Computed values

Na2SiO3 [Cm], neutral Si vacancy, 36-atom cell, from the pure elements | MS2 (remark: doubtful: it includes the strain energy of another functional's geometry) | formation energy E$_f$ 11.94 eV
AlGaInP$_3$ [P3m1, trigonal], Cd incorporated on the Ga sublattice (site 1 of 2), substitution level 1/6 | PBE+D3(BJ) (remark: doubtful: it includes the strain energy of another functional's geometry) | ΔE$_{sub}$ 1.33 eV
NbTaTiC$_3$ [Imm2, orthorhombic] | GGA-PBE | lattice parameter along the a axis 3.137 Å | cell length b 4.434 Å | lattice parameter c 9.407 Å | ρ 9.080 g/cm³ | mean nearest-neighbour (NN) spacing 2.202 Å | min. internuclear distance 2.195 Å
W2B [I4/mcm], (101) surface, 5.4 Å film | GGA-PBE | DOS within ~0.2 eV of E$_F$ 0.741 states/eV per atom